Q: What does hybrid DFT (HSE06) give for an O vacancy near the interface of amorphous Y2O3 on amorphous SiO2 (0.2 Å into the amorphous SiO2 from interface 1, at a site bonded to 2 Si + 1 Y) (remark: one site in one model; shallow levels aren't counted)?
A: The equilibrium charge state for EF = E_VBM of a-Y2O3 is 2 e and the stable charge state at the CBM of amorphous Y2O3 is 0.00 e.